Relaxed structures from a DFT study of a Ga vacancy near the interface of pseudomorphic Al0.5Ga0.5N on GaN(0001)

They can include metastable forms and reference structures, such as a clean host or a free molecule. Learned potentials proposed many of the starting structures, and made any amorphous part.

A periodic cell (Al40Ga119N160, charge +2, net moment 1 μB), relaxed in r2SCAN:
319
Lattice="12.7344 0 0 0 11.0283 0 0 0 25.6158" pbc="T T T"
N 9.531 1.846 0.688
N 3.166 1.861 0.71
N 12.727 1.853 0.748
N 1.559 4.612 0.688
N 7.922 4.6 0.699
N 11.117 4.609 0.733
N 6.332 7.354 0.704
N 9.525 7.364 0.73
N 12.711 7.37 0.689
N 1.581 10.133 0.748
N 4.754 10.126 0.707
N 7.939 10.116 0.736
N 11.123 10.122 0.686
N 6.347 1.849 0.756
N 4.744 4.599 0.757
N 3.167 7.36 0.753
Ga 7.95 0.926 1.345
Ga 11.121 0.928 1.33
Ga 3.131 3.699 1.335
Ga 9.518 3.682 1.328
Ga 12.711 3.698 1.34
Ga 1.556 6.445 1.329
Ga 7.93 6.44 1.335
Ga 11.121 6.453 1.336
Ga 6.343 9.193 1.341
Ga 9.539 9.204 1.342
Ga 12.712 9.209 1.332
Ga 1.589 0.942 1.364
Ga 4.748 0.932 1.353
Ga 6.341 3.687 1.364
Ga 4.756 6.433 1.366
Ga 3.17 9.204 1.353
N 7.947 0.92 3.309
N 11.133 0.939 3.299
N 3.083 3.728 3.346
N 9.505 3.684 3.296
N 12.693 3.704 3.313
N 7.924 6.439 3.304
N 1.547 6.458 3.307
N 11.113 6.458 3.295
N 3.167 9.197 3.32
N 6.336 9.186 3.314
N 9.539 9.206 3.304
N 12.724 9.228 3.3
N 4.736 0.95 3.352
N 1.611 0.965 3.358
N 6.308 3.683 3.355
N 4.739 6.399 3.362
Ga 6.367 1.831 3.937
Ga 9.538 1.848 3.926
Ga 12.718 1.863 3.92
Ga 4.691 4.555 3.948
Ga 7.923 4.606 3.931
Ga 11.087 4.623 3.91
Ga 6.334 7.343 3.941
Ga 3.149 7.358 3.925
Ga 9.518 7.368 3.921
Ga 12.69 7.394 3.917
Ga 1.585 10.138 3.934
Ga 4.753 10.117 3.936
Ga 7.941 10.105 3.927
Ga 11.126 10.132 3.929
Ga 3.18 1.924 3.953
Ga 1.494 4.653 3.988
N 6.408 1.801 5.896
N 9.562 1.842 5.885
N 0.041 1.921 5.88
N 7.917 4.59 5.893
N 11.107 4.628 5.868
N 3.123 7.301 5.886
N 6.289 7.278 5.905
N 9.511 7.361 5.882
N 12.702 7.396 5.873
N 4.75 10.109 5.898
N 7.941 10.078 5.889
N 11.148 10.141 5.889
N 1.624 10.197 5.9
N 3.325 2.155 6.078
N 4.559 4.31 6.078
Ga 0.035 3.796 6.438
Ga 1.503 6.352 6.44
Ga 8.002 0.881 6.531
Ga 11.166 0.954 6.52
Ga 9.547 3.676 6.521
Ga 7.935 6.428 6.532
Ga 11.109 6.463 6.508
Ga 0.009 9.232 6.519
Ga 3.159 9.178 6.531
Ga 6.351 9.153 6.527
Ga 9.555 9.195 6.522
Ga 4.868 0.888 6.567
Ga 1.59 1.01 6.564
Ga 6.419 3.593 6.567
Ga 4.681 6.393 6.568
N 3.562 3.451 6.683
N 3.346 3.577 8.109
N 0.038 3.676 8.405
N 1.606 6.403 8.405
N 1.616 0.918 8.483
N 4.83 0.877 8.489
N 7.992 0.897 8.481
N 11.173 0.92 8.466
N 6.422 3.639 8.492
N 9.579 3.665 8.468
N 4.778 6.409 8.486
N 7.97 6.419 8.479
N 11.15 6.431 8.46
N 0.02 9.187 8.466
N 3.192 9.169 8.476
N 6.382 9.164 8.473
N 9.569 9.183 8.474
Ga 1.591 4.597 9.025
Ga 0.014 1.843 9.105
Ga 3.233 1.77 9.075
Ga 6.415 1.803 9.148
Ga 9.579 1.828 9.119
Ga 4.853 4.581 9.078
Ga 8.007 4.591 9.13
Ga 11.163 4.597 9.094
Ga 0.006 7.345 9.09
Ga 3.179 7.333 9.108
Ga 6.388 7.337 9.123
Ga 9.562 7.348 9.118
Ga 1.603 10.092 9.121
Ga 4.796 10.063 9.13
Ga 7.977 10.087 9.123
Ga 11.159 10.106 9.112
N 0.016 1.833 11.048
N 3.211 1.843 11.008
N 1.643 4.567 10.97
N 4.781 4.567 11.015
N 11.168 4.584 11.045
N 0.024 7.338 11.038
N 6.388 1.819 11.081
N 9.572 1.829 11.063
N 7.982 4.586 11.068
N 3.19 7.336 11.05
N 6.38 7.337 11.063
N 9.563 7.341 11.066
N 1.606 10.102 11.063
N 4.789 10.094 11.067
N 7.969 10.092 11.071
N 11.162 10.101 11.058
Ga 1.61 0.916 11.686
Ga 4.792 0.904 11.711
Ga 7.986 0.902 11.716
Ga 11.16 0.908 11.713
Ga 0.028 3.669 11.678
Ga 3.204 3.66 11.703
Ga 6.389 3.663 11.7
Ga 9.575 3.664 11.715
Ga 1.606 6.412 11.689
Ga 4.785 6.417 11.689
Ga 7.974 6.423 11.721
Ga 11.161 6.425 11.695
Ga 0.013 9.177 11.709
Ga 3.195 9.177 11.706
Ga 6.38 9.174 11.724
Ga 9.569 9.181 11.707
N 1.64 0.933 13.631
N 0.052 3.692 13.624
N 6.406 3.689 13.642
N 1.571 6.398 13.648
N 4.815 6.437 13.634
N 11.186 6.444 13.64
N 3.224 9.196 13.647
N 4.75 0.894 13.665
N 8.003 0.929 13.657
N 11.127 0.896 13.67
N 3.163 3.65 13.653
N 9.535 3.652 13.671
N 7.938 6.409 13.676
N 6.345 9.163 13.678
N 9.594 9.202 13.652
N 12.716 9.163 13.666
Ga 0.016 1.836 14.268
Al 3.193 1.831 14.261
Ga 6.378 1.832 14.276
Al 9.565 1.832 14.266
Al 1.604 4.587 14.259
Ga 4.787 4.588 14.276
Al 7.971 4.588 14.263
Ga 11.16 4.59 14.271
Al 0.011 7.342 14.256
Ga 3.193 7.34 14.27
Al 6.374 7.342 14.263
Ga 9.564 7.346 14.277
Ga 1.603 10.104 14.271
Al 4.783 10.101 14.264
Ga 7.971 10.101 14.283
Al 11.155 10.102 14.263
N 1.565 4.571 16.149
N 12.709 7.328 16.148
N 3.155 1.817 16.151
N 9.524 1.815 16.157
N 0.037 1.854 16.222
N 6.4 1.851 16.229
N 4.808 4.607 16.227
N 7.93 4.57 16.154
N 11.18 4.608 16.225
N 6.335 7.327 16.154
N 3.216 7.364 16.224
N 9.586 7.365 16.231
N 1.626 10.125 16.225
N 4.746 10.087 16.154
N 7.992 10.121 16.235
N 11.116 10.086 16.155
Al 1.601 0.919 16.801
Ga 4.77 0.911 16.808
Al 7.967 0.918 16.803
Ga 11.141 0.911 16.806
Al 0.01 3.676 16.801
Ga 3.179 3.667 16.809
Al 6.375 3.675 16.803
Ga 9.548 3.668 16.806
Ga 1.588 6.424 16.807
Al 4.782 6.432 16.803
Ga 7.954 6.424 16.807
Al 11.153 6.432 16.8
Al 3.191 9.189 16.799
Ga 6.361 9.181 16.808
Al 9.56 9.189 16.803
Ga 12.731 9.181 16.805
N 1.625 0.939 18.694
N 7.991 0.94 18.697
N 0.034 3.696 18.694
N 6.399 3.696 18.696
N 4.807 6.453 18.696
N 11.176 6.453 18.694
N 3.216 9.21 18.694
N 9.584 9.21 18.697
N 4.74 0.901 18.766
N 11.11 0.902 18.764
N 3.149 3.658 18.766
N 9.517 3.659 18.765
N 1.558 6.414 18.765
N 7.923 6.415 18.765
N 6.332 9.171 18.767
N 12.702 9.172 18.764
Ga 0.006 1.843 19.337
Al 3.176 1.836 19.339
Ga 6.371 1.843 19.34
Al 9.543 1.836 19.337
Al 1.584 4.593 19.338
Ga 4.78 4.6 19.34
Al 7.951 4.593 19.337
Ga 11.148 4.6 19.337
Al 6.359 7.35 19.338
Ga 3.188 7.357 19.339
Ga 9.555 7.356 19.336
Al 12.727 7.35 19.336
Ga 1.598 10.114 19.338
Al 4.767 10.107 19.339
Ga 7.963 10.114 19.338
Al 11.136 10.107 19.336
N 3.141 1.822 21.235
N 9.506 1.821 21.233
N 1.548 4.579 21.234
N 7.912 4.578 21.233
N 6.321 7.335 21.234
N 12.691 7.337 21.232
N 4.731 10.093 21.236
N 11.1 10.093 21.231
N 0.024 1.86 21.302
N 6.388 1.86 21.305
N 4.797 4.617 21.305
N 11.164 4.617 21.302
N 3.207 7.375 21.305
N 9.572 7.374 21.302
N 1.617 10.133 21.304
N 7.98 10.131 21.304
Al 1.588 0.927 21.872
Ga 4.758 0.918 21.872
Al 7.953 0.926 21.871
Ga 11.126 0.919 21.866
Ga 3.166 3.675 21.869
Al 6.36 3.682 21.873
Ga 9.531 3.676 21.866
Al 12.728 3.683 21.868
Ga 1.574 6.434 21.867
Al 4.769 6.439 21.873
Ga 7.939 6.432 21.868
Al 11.137 6.441 21.867
Al 3.179 9.198 21.875
Ga 6.348 9.188 21.87
Al 9.545 9.198 21.866
Ga 12.718 9.191 21.866
N 4.726 0.908 23.843
N 7.977 0.947 23.773
N 11.097 0.91 23.834
N 1.617 0.95 23.775
N 0.019 3.704 23.77
N 3.132 3.665 23.839
N 6.383 3.702 23.777
N 9.497 3.665 23.834
N 1.543 6.424 23.835
N 7.905 6.42 23.836
N 4.794 6.457 23.777
N 11.163 6.463 23.768
N 3.206 9.218 23.78
N 6.315 9.176 23.839
N 9.572 9.22 23.767
N 12.689 9.182 23.834
Al 3.167 1.848 24.408
Ga 6.356 1.848 24.4
Al 9.533 1.845 24.398
Ga 12.727 1.849 24.394
Al 1.57 4.605 24.394
Ga 4.761 4.604 24.398
Al 7.935 4.601 24.403
Ga 11.128 4.607 24.386
Ga 3.174 7.362 24.398
Al 6.345 7.356 24.407
Ga 9.537 7.364 24.385
Al 12.715 7.363 24.396
Ga 1.583 10.124 24.395
Al 4.759 10.118 24.41
Ga 7.948 10.117 24.39
Al 11.125 10.117 24.396

A periodic cell (Al40Ga119N160, charge +1), relaxed in r2SCAN:
319
Lattice="12.7344 0 0 0 11.0283 0 0 0 25.6158" pbc="T T T"
N 6.358 1.844 0.738
N 9.541 1.841 0.686
N 12.731 1.846 0.738
N 3.174 1.852 0.7
N 1.58 4.6 0.692
N 4.758 4.596 0.746
N 7.941 4.597 0.69
N 11.133 4.601 0.733
N 3.175 7.356 0.741
N 6.351 7.353 0.691
N 9.539 7.359 0.73
N 12.723 7.358 0.688
N 1.588 10.119 0.736
N 4.763 10.116 0.693
N 7.95 10.114 0.732
N 11.132 10.115 0.685
Ga 11.13 0.922 1.337
Ga 9.53 3.677 1.335
Ga 12.729 3.687 1.346
Ga 1.574 6.434 1.335
Ga 7.941 6.434 1.339
Ga 11.134 6.444 1.344
Ga 6.351 9.191 1.341
Ga 9.547 9.199 1.348
Ga 12.721 9.197 1.335
Ga 1.595 0.931 1.363
Ga 4.759 0.924 1.353
Ga 7.954 0.926 1.35
Ga 3.16 3.683 1.367
Ga 6.355 3.683 1.365
Ga 4.77 6.434 1.365
Ga 3.181 9.198 1.355
N 1.595 0.934 3.318
N 4.757 0.931 3.314
N 7.954 0.923 3.307
N 11.138 0.929 3.3
N 6.342 3.68 3.321
N 9.53 3.679 3.296
N 12.717 3.69 3.316
N 1.568 6.442 3.309
N 4.762 6.426 3.321
N 7.942 6.435 3.301
N 11.127 6.444 3.3
N 3.176 9.192 3.314
N 6.354 9.192 3.302
N 9.546 9.199 3.306
N 12.724 9.202 3.297
N 3.136 3.699 3.354
Ga 6.359 1.839 3.935
Ga 9.544 1.843 3.929
Ga 12.733 1.843 3.926
Ga 7.939 4.597 3.936
Ga 11.113 4.608 3.92
Ga 3.175 7.352 3.929
Ga 6.352 7.352 3.936
Ga 9.532 7.36 3.924
Ga 12.709 7.37 3.924
Ga 1.586 10.12 3.931
Ga 4.766 10.117 3.938
Ga 7.949 10.112 3.927
Ga 11.136 10.12 3.93
Ga 3.177 1.867 3.998
Ga 1.55 4.62 3.964
Ga 4.742 4.586 3.997
N 3.199 1.771 5.921
N 6.38 1.823 5.899
N 9.561 1.838 5.889
N 0.029 1.894 5.891
N 4.834 4.612 5.923
N 7.971 4.589 5.897
N 11.139 4.607 5.88
N 3.142 7.302 5.894
N 6.359 7.352 5.897
N 9.537 7.362 5.887
N 12.714 7.354 5.883
N 1.582 10.106 5.893
N 4.771 10.082 5.9
N 7.96 10.109 5.889
N 11.15 10.129 5.892
Ga 0.078 3.774 6.434
Ga 1.54 6.322 6.434
Ga 1.606 0.934 6.506
Ga 4.782 0.913 6.509
Ga 7.971 0.914 6.517
Ga 11.164 0.947 6.512
Ga 6.365 3.661 6.51
Ga 9.56 3.671 6.509
Ga 4.761 6.413 6.508
Ga 7.95 6.428 6.511
Ga 11.122 6.441 6.504
Ga -0.001 9.191 6.509
Ga 3.165 9.168 6.508
Ga 6.371 9.185 6.512
Ga 9.554 9.2 6.514
N 3.146 3.699 7.022
N 3.299 3.612 8.219
N 0.028 3.676 8.429
N 1.6 6.411 8.427
N 1.592 0.908 8.479
N 4.808 0.896 8.482
N 7.975 0.912 8.482
N 11.16 0.921 8.473
N 6.4 3.654 8.485
N 9.569 3.663 8.472
N 4.78 6.437 8.482
N 7.966 6.425 8.477
N 11.145 6.428 8.47
N 0.003 9.185 8.471
N 3.185 9.177 8.476
N 6.383 9.184 8.477
N 9.561 9.188 8.478
Ga 3.205 1.653 9.139
Ga 0.005 1.835 9.103
Ga 6.394 1.818 9.126
Ga 9.566 1.829 9.112
Ga 7.999 4.593 9.111
Ga 11.136 4.594 9.094
Ga 4.944 4.668 9.142
Ga 3.184 7.345 9.102
Ga 6.394 7.362 9.112
Ga 9.554 7.353 9.111
Ga 12.724 7.361 9.091
Ga 1.587 10.081 9.112
Ga 4.794 10.072 9.11
Ga 7.972 10.104 9.116
Ga 11.148 10.111 9.107
Ga 1.434 4.688 9.169
N 3.196 1.84 11.045
N 0.015 7.343 11.048
N 0.006 1.837 11.06
N 6.376 1.828 11.078
N 9.563 1.834 11.066
N 1.611 4.586 11.056
N 4.777 4.583 11.051
N 7.972 4.591 11.065
N 11.157 4.587 11.055
N 3.183 7.343 11.06
N 6.375 7.346 11.065
N 9.557 7.345 11.068
N 1.596 10.104 11.067
N 4.783 10.102 11.064
N 7.964 10.101 11.073
N 11.153 10.106 11.062
Ga 1.588 0.912 11.704
Ga 4.795 0.905 11.721
Ga 7.975 0.91 11.709
Ga 11.147 0.911 11.713
Ga 3.198 3.665 11.714
Ga 6.391 3.662 11.71
Ga 9.561 3.668 11.713
Ga 12.73 3.66 11.715
Ga 1.599 6.445 11.725
Ga 4.78 6.441 11.705
Ga 7.967 6.428 11.716
Ga 11.151 6.429 11.697
Ga 0.002 9.183 11.711
Ga 3.19 9.187 11.703
Ga 6.375 9.184 11.718
Ga 9.56 9.185 11.704
N 1.631 0.935 13.646
N 4.81 6.445 13.648
N 11.181 6.447 13.646
N 4.747 0.898 13.674
N 7.997 0.934 13.656
N 11.12 0.898 13.674
N 0.04 3.692 13.651
N 3.158 3.654 13.663
N 6.403 3.692 13.651
N 9.528 3.656 13.674
N 1.566 6.409 13.674
N 7.933 6.412 13.677
N 3.22 9.203 13.65
N 6.34 9.168 13.678
N 9.588 9.205 13.653
N 12.709 9.166 13.672
Ga 0.006 1.833 14.281
Al 3.188 1.833 14.267
Ga 6.375 1.834 14.281
Al 9.558 1.835 14.266
Al 1.597 4.591 14.268
Ga 4.784 4.593 14.281
Al 7.966 4.593 14.266
Ga 11.148 4.595 14.28
Al 0.002 7.349 14.266
Al 6.373 7.349 14.265
Ga 3.191 7.35 14.282
Ga 9.558 7.35 14.277
Ga 1.597 10.105 14.277
Al 4.78 10.104 14.266
Ga 7.966 10.105 14.28
Al 11.148 10.105 14.264
N 3.152 1.818 16.155
N 9.521 1.817 16.157
N 0.033 1.854 16.231
N 6.398 1.853 16.232
N 1.563 4.573 16.155
N 4.806 4.61 16.23
N 7.928 4.573 16.156
N 11.176 4.611 16.231
N 6.335 7.33 16.156
N 12.704 7.33 16.156
N 3.215 7.367 16.232
N 9.583 7.367 16.231
N 1.624 10.126 16.229
N 4.744 10.088 16.156
N 7.99 10.124 16.233
N 11.113 10.088 16.156
Al 1.599 0.92 16.805
Ga 4.769 0.912 16.811
Al 7.966 0.92 16.804
Ga 11.136 0.912 16.81
Al 0.007 3.677 16.805
Ga 3.178 3.669 16.813
Al 6.374 3.677 16.805
Ga 9.545 3.669 16.81
Ga 1.585 6.427 16.811
Al 4.782 6.434 16.806
Ga 7.953 6.426 16.809
Al 11.149 6.434 16.805
Al 3.19 9.192 16.805
Ga 6.361 9.183 16.81
Al 9.558 9.191 16.804
Ga 12.728 9.184 16.809
N 1.626 0.939 18.695
N 7.993 0.94 18.695
N 0.035 3.696 18.695
N 6.4 3.696 18.695
N 4.809 6.453 18.695
N 11.177 6.453 18.695
N 3.217 9.21 18.695
N 9.585 9.21 18.695
N 4.742 0.9 18.765
N 11.11 0.901 18.765
N 3.151 3.657 18.766
N 9.518 3.658 18.765
N 1.559 6.414 18.765
N 7.925 6.415 18.764
N 6.333 9.171 18.765
N 12.702 9.172 18.765
Ga 0.007 1.842 19.341
Al 3.178 1.835 19.341
Ga 6.373 1.843 19.341
Al 9.545 1.835 19.339
Al 1.586 4.592 19.341
Ga 4.782 4.6 19.342
Al 7.953 4.593 19.339
Ga 11.149 4.6 19.341
Al 6.361 7.349 19.34
Al 12.729 7.35 19.34
Ga 3.19 7.357 19.342
Ga 9.557 7.357 19.34
Ga 1.599 10.114 19.342
Al 4.769 10.107 19.34
Ga 7.965 10.114 19.34
Al 11.137 10.107 19.339
N 3.144 1.819 21.23
N 9.511 1.819 21.23
N 1.552 4.576 21.231
N 7.918 4.576 21.23
N 6.326 7.333 21.23
N 12.695 7.333 21.23
N 4.736 10.091 21.231
N 11.104 10.091 21.229
N 0.028 1.858 21.3
N 6.393 1.858 21.3
N 4.802 4.615 21.301
N 11.17 4.615 21.3
N 3.211 7.372 21.301
N 9.577 7.372 21.299
N 1.62 10.13 21.301
N 7.985 10.129 21.299
Al 1.593 0.924 21.875
Ga 4.762 0.916 21.874
Al 7.958 0.924 21.872
Ga 11.13 0.916 21.87
Al 0 3.681 21.873
Ga 3.171 3.672 21.873
Al 6.366 3.681 21.874
Ga 9.536 3.673 21.871
Ga 1.579 6.43 21.872
Al 4.775 6.437 21.875
Ga 7.944 6.429 21.871
Al 11.142 6.438 21.871
Al 3.184 9.195 21.874
Ga 6.353 9.187 21.872
Al 9.55 9.195 21.87
Ga 12.722 9.188 21.871
N 1.623 0.945 23.77
N 4.733 0.904 23.833
N 7.987 0.944 23.767
N 11.103 0.904 23.829
N 0.029 3.701 23.768
N 3.141 3.66 23.832
N 6.392 3.7 23.769
N 9.508 3.66 23.83
N 1.551 6.417 23.832
N 7.916 6.416 23.83
N 4.803 6.455 23.77
N 11.171 6.458 23.766
N 3.213 9.214 23.77
N 6.324 9.173 23.831
N 9.58 9.215 23.765
N 12.695 9.175 23.83
Ga 0 1.845 24.398
Al 3.175 1.843 24.412
Ga 6.364 1.845 24.4
Al 9.54 1.84 24.402
Al 1.583 4.597 24.405
Ga 4.77 4.599 24.405
Al 7.945 4.596 24.405
Ga 11.139 4.601 24.393
Ga 3.182 7.358 24.4
Al 6.355 7.353 24.407
Ga 9.546 7.359 24.392
Al 12.724 7.355 24.402
Ga 1.592 10.117 24.398
Al 4.765 10.113 24.408
Ga 7.956 10.115 24.395
Al 11.133 10.112 24.401

A periodic cell (Al40Ga119N160, charge +3), relaxed in r2SCAN:
319
Lattice="12.7344 0 0 0 11.0283 0 0 0 25.6158" pbc="T T T"
N 0.015 1.849 0.739
N 3.191 1.819 0.672
N 6.386 1.822 0.718
N 9.566 1.836 0.684
N 1.597 4.595 0.686
N 7.989 4.596 0.681
N 11.171 4.592 0.744
N 0.015 7.344 0.696
N 3.182 7.356 0.737
N 6.386 7.355 0.679
N 9.569 7.35 0.727
N 1.6 10.108 0.725
N 4.783 10.101 0.677
N 7.976 10.105 0.724
N 11.155 10.108 0.683
N 4.792 4.591 0.782
Ga 1.601 0.914 1.34
Ga 4.781 0.906 1.316
Ga 7.989 0.912 1.327
Ga 11.155 0.914 1.326
Ga 3.155 3.638 1.274
Ga 6.429 3.652 1.274
Ga 9.578 3.666 1.325
Ga 1.593 6.42 1.341
Ga 7.976 6.433 1.315
Ga 11.161 6.434 1.341
Ga 4.791 6.476 1.282
Ga 0.005 9.185 1.325
Ga 3.193 9.205 1.334
Ga 6.376 9.196 1.317
Ga 9.573 9.191 1.331
Ga 0.027 3.679 1.364
N 1.603 0.919 3.292
N 4.795 0.91 3.276
N 7.984 0.916 3.296
N 11.162 0.92 3.298
N 3.197 3.641 3.289
N 6.415 3.661 3.3
N 9.584 3.673 3.303
N 1.61 6.402 3.342
N 4.786 6.448 3.311
N 7.972 6.429 3.292
N 11.158 6.428 3.308
N 0.01 9.178 3.295
N 3.195 9.195 3.302
N 6.377 9.183 3.291
N 9.569 9.186 3.297
N 0.067 3.692 3.364
Ga 4.795 4.579 3.472
Ga 0.022 1.831 3.929
Ga 6.381 1.806 3.889
Ga 9.574 1.832 3.919
Ga 8.003 4.601 3.899
Ga 11.18 4.596 3.928
Ga 0.007 7.349 3.921
Ga 3.179 7.37 3.904
Ga 6.397 7.357 3.901
Ga 9.569 7.353 3.916
Ga 1.592 10.116 3.917
Ga 4.789 10.11 3.919
Ga 7.978 10.102 3.899
Ga 11.157 10.108 3.917
Ga 3.203 1.8 3.975
Ga 1.678 4.575 3.976
N 0.007 1.845 5.897
N 3.189 1.755 5.854
N 6.378 1.807 5.862
N 9.559 1.838 5.888
N 7.982 4.602 5.873
N 11.202 4.598 5.899
N 6.376 7.333 5.874
N 9.55 7.341 5.885
N 12.728 7.34 5.888
N 3.16 7.385 5.878
N 1.561 10.106 5.883
N 4.798 10.096 5.887
N 7.976 10.093 5.869
N 11.138 10.108 5.882
N 1.78 4.553 6.118
Ga 1.625 0.949 6.486
Ga 4.732 0.942 6.489
Ga 7.998 0.875 6.517
Ga 11.153 0.911 6.524
Ga 9.621 3.665 6.522
Ga 7.975 6.437 6.537
Ga 11.137 6.433 6.536
Ga 6.39 9.229 6.517
Ga 9.563 9.18 6.522
Ga 12.719 9.202 6.519
Ga 3.163 9.275 6.512
Ga 6.667 3.486 6.6
Ga 0.005 3.632 6.59
Ga 1.574 6.543 6.582
Ga 4.755 6.772 6.618
N 2.995 4.268 6.762
N 3.01 4.079 8.037
N 6.331 3.68 8.443
N 1.551 0.931 8.467
N 4.77 0.928 8.461
N 7.937 0.929 8.469
N 11.119 0.929 8.477
N 9.51 3.683 8.469
N 12.659 3.673 8.515
N 7.94 6.441 8.477
N 11.114 6.44 8.488
N 1.542 6.505 8.5
N 4.759 6.485 8.476
N 3.165 9.213 8.472
N 6.364 9.198 8.468
N 9.532 9.198 8.476
N 12.699 9.21 8.473
Ga 4.764 4.639 9.026
Ga 6.35 1.818 9.141
Ga 9.533 1.844 9.125
Ga 12.692 1.835 9.149
Ga 7.954 4.624 9.139
Ga 11.078 4.612 9.149
Ga 1.43 4.677 9.119
Ga 6.389 7.382 9.148
Ga 9.533 7.37 9.134
Ga 12.669 7.397 9.147
Ga 1.546 10.095 9.126
Ga 4.778 10.089 9.122
Ga 7.954 10.119 9.131
Ga 11.113 10.127 9.129
Ga 3.157 1.586 9.168
Ga 3.136 7.396 9.16
N 3.163 1.853 11.04
N 1.57 4.605 11.031
N 4.724 4.591 10.968
N 6.345 1.847 11.067
N 9.53 1.849 11.066
N 12.706 1.843 11.085
N 7.928 4.604 11.064
N 11.107 4.605 11.085
N 3.158 7.365 11.081
N 6.346 7.36 11.071
N 9.523 7.359 11.077
N 12.708 7.365 11.08
N 1.569 10.118 11.07
N 4.758 10.121 11.061
N 7.935 10.117 11.074
N 11.122 10.119 11.072
Ga 1.551 0.922 11.729
Ga 4.769 0.922 11.735
Ga 7.946 0.926 11.722
Ga 11.111 0.922 11.736
Ga 3.152 3.693 11.702
Ga 6.333 3.687 11.695
Ga 9.52 3.678 11.737
Ga 12.702 3.682 11.718
Ga 1.561 6.448 11.73
Ga 4.752 6.436 11.698
Ga 7.939 6.441 11.736
Ga 11.115 6.445 11.731
Ga 3.165 9.208 11.726
Ga 6.348 9.2 11.735
Ga 9.532 9.199 11.723
Ga 12.706 9.202 11.738
N 3.135 3.665 13.649
N 6.371 3.705 13.633
N 4.789 6.448 13.635
N 1.61 0.946 13.656
N 4.725 0.909 13.674
N 7.971 0.945 13.658
N 11.093 0.908 13.685
N 0.015 3.703 13.652
N 9.497 3.664 13.683
N 1.543 6.419 13.674
N 7.91 6.421 13.681
N 11.155 6.459 13.665
N 3.2 9.215 13.659
N 6.317 9.178 13.681
N 9.564 9.216 13.662
N 12.688 9.181 13.686
Al 3.167 1.847 14.273
Al 9.533 1.844 14.28
Ga 12.717 1.847 14.291
Ga 6.353 1.85 14.286
Al 1.575 4.601 14.272
Ga 4.757 4.601 14.286
Al 7.937 4.601 14.273
Ga 11.125 4.603 14.292
Ga 3.17 7.356 14.284
Al 6.348 7.355 14.271
Ga 9.534 7.361 14.296
Al 12.717 7.359 14.278
Ga 1.578 10.115 14.295
Al 4.76 10.114 14.279
Ga 7.944 10.116 14.294
Al 11.125 10.116 14.281
N 3.14 1.827 16.157
N 9.505 1.823 16.165
N 0.019 1.86 16.236
N 6.384 1.862 16.232
N 1.55 4.579 16.157
N 4.791 4.616 16.231
N 7.91 4.579 16.159
N 11.161 4.615 16.238
N 6.319 7.336 16.158
N 12.692 7.337 16.163
N 3.203 7.372 16.231
N 9.567 7.373 16.241
N 1.611 10.132 16.239
N 4.731 10.097 16.163
N 7.976 10.131 16.239
N 11.098 10.094 16.166
Al 1.587 0.928 16.811
Ga 4.756 0.921 16.816
Al 7.952 0.927 16.811
Ga 11.123 0.918 16.817
Ga 3.164 3.676 16.819
Al 6.359 3.684 16.812
Ga 9.529 3.676 16.816
Al 12.729 3.683 16.811
Ga 1.574 6.432 16.815
Al 4.769 6.439 16.811
Ga 7.937 6.431 16.816
Al 11.137 6.44 16.811
Al 3.178 9.197 16.81
Ga 6.347 9.188 16.816
Al 9.544 9.197 16.813
Ga 12.715 9.19 16.818
N 1.623 0.943 18.7
N 7.987 0.943 18.701
N 0.031 3.7 18.7
N 6.395 3.7 18.702
N 4.804 6.454 18.701
N 11.172 6.456 18.7
N 3.213 9.211 18.7
N 9.58 9.213 18.702
N 4.738 0.904 18.77
N 11.106 0.904 18.77
N 3.147 3.661 18.771
N 9.513 3.661 18.77
N 1.556 6.416 18.77
N 7.92 6.416 18.771
N 6.33 9.172 18.77
N 12.698 9.174 18.77
Ga 0.003 1.846 19.34
Al 3.174 1.838 19.342
Ga 6.37 1.846 19.342
Al 9.542 1.838 19.339
Al 1.583 4.595 19.342
Ga 4.778 4.602 19.345
Al 7.95 4.594 19.342
Ga 11.146 4.603 19.34
Ga 3.187 7.358 19.342
Al 6.357 7.351 19.341
Ga 9.554 7.359 19.34
Al 12.725 7.352 19.339
Ga 1.595 10.116 19.34
Al 4.766 10.108 19.337
Ga 7.962 10.116 19.339
Al 11.134 10.109 19.34
N 3.149 1.82 21.236
N 9.518 1.819 21.232
N 1.559 4.575 21.236
N 7.925 4.574 21.237
N 6.331 7.331 21.237
N 12.7 7.332 21.233
N 4.74 10.089 21.23
N 11.109 10.09 21.233
N 0.032 1.858 21.301
N 6.4 1.858 21.306
N 4.808 4.614 21.311
N 11.176 4.614 21.302
N 3.216 7.37 21.306
N 9.585 7.37 21.303
N 1.623 10.128 21.302
N 7.992 10.128 21.301
Al 1.594 0.922 21.864
Ga 4.768 0.913 21.858
Al 7.968 0.922 21.863
Ga 11.137 0.915 21.864
Al 0.005 3.678 21.866
Ga 3.176 3.672 21.867
Al 6.374 3.68 21.87
Ga 9.548 3.671 21.863
Ga 1.583 6.43 21.863
Al 4.78 6.436 21.872
Ga 7.954 6.43 21.861
Al 11.15 6.435 21.868
Al 3.188 9.194 21.864
Ga 6.361 9.188 21.859
Al 9.558 9.193 21.864
Ga 12.727 9.185 21.864
N 1.63 0.939 23.764
N 4.748 0.895 23.824
N 8.007 0.938 23.763
N 11.119 0.899 23.831
N 0.044 3.696 23.766
N 3.158 3.656 23.843
N 6.41 3.698 23.78
N 9.53 3.656 23.831
N 1.563 6.412 23.831
N 7.935 6.414 23.829
N 4.816 6.452 23.782
N 11.188 6.45 23.771
N 3.224 9.21 23.765
N 6.341 9.17 23.826
N 9.596 9.21 23.765
N 12.706 9.166 23.831
Ga 0.011 1.843 24.387
Al 3.187 1.826 24.381
Ga 6.381 1.829 24.367
Al 9.561 1.835 24.39
Al 1.591 4.595 24.388
Ga 4.787 4.595 24.384
Al 7.977 4.596 24.383
Ga 11.161 4.595 24.389
Al 0.005 7.349 24.398
Ga 3.184 7.359 24.378
Al 6.379 7.354 24.382
Ga 9.568 7.356 24.379
Ga 1.599 10.112 24.38
Al 4.78 10.104 24.386
Ga 7.974 10.11 24.376
Al 11.149 10.108 24.391
